DFT results

| crystal | symmetry | functional | remark | energy relative to the composition-weighted average of Ca2RuZn3 and Cd2RuZn3 in their R-3m forms [meV atom⁻¹] |
|---|---|---|---|---|
| rhombohedral CaCdRuZn3 | R3m | r²SCAN | doubtful: the cell and its end members may not have kept one structure | -75.19 |